* B1 MgO, Au dopant on a Mg site (Au_Mg), charge +1, 2 unpaired electrons: PBEsol distance from Au to O (the 6 nearest O) 2.17 Å, stretching force constant between Au and O (the 6 nearest O) 7.1 eV/Å²
* gas-phase abstraction Cu(iPr-amd) + Cl → Cu(CH3CH(CH2)NC(CH3)NCH(CH3)CH3) + HCl, iPr-amd: N,N'-diisopropylacetamidinate: collision theory for hard spheres 5 Å across (remark: not checked against measurements; no saddle was found, and the real rate may be far lower; the pair may be trapped as a complex) log10 of an upper bound on the rate constant in cm³ molecule⁻¹ s⁻¹ (100 °C, high-pressure limit) -9.4, log10 of an upper bound on the rate constant in cm³ molecule⁻¹ s⁻¹ (200 °C, high-pressure limit) -9.3, log10 of an upper bound on the rate constant in cm³ molecule⁻¹ s⁻¹ (300 °C, high-pressure limit) -9.3, log10 of an upper bound on the rate constant in cm³ molecule⁻¹ s⁻¹ (400 °C, high-pressure limit) -9.3